Computed values

bare Pd(111) slab, surface Pd atom (bonded to 9 Pd, and to F of the adsorbate; level with the adsorbate-free surface's top heavy atom; one of 3 alike) beside reacted NF3 (split into F2N (on Pd) and F (on Pd)), coverage 0.95 per nm²; r2SCAN+rVV10 (remark: other products may be lower); smallest bonded Pd–Pd distance 2.65 Å; largest bond length d(Pd–Pd) 2.88 Å; bond length between surface Pd and adsorbate F 2.20 Å